PBEsol run on B2 ruthenium monoaluminide, substitutional Co on the Al site (remark: not checked against measurements) finished: isotropic principal value of the elastic dipole (positive if it expands the crystal) = -3.1 eV
r2SCAN run on c-elemental silicon, Be at an interstitial site, charge-state-specific ground-state geometry finished: isotropic principal value of the elastic dipole (positive if it expands the crystal) (charge +2, Fermi level at the valence band top) = 2.4 eV
HSE06 run on periclase (magnesia), substitutional Cu on the Mg site, charge-state-specific ground-state geometry (remark: not checked against measurements) finished: isotropic principal value of the elastic dipole (positive if it expands the crystal) (charge -1, Fermi level at the valence band top) = 4.9 eV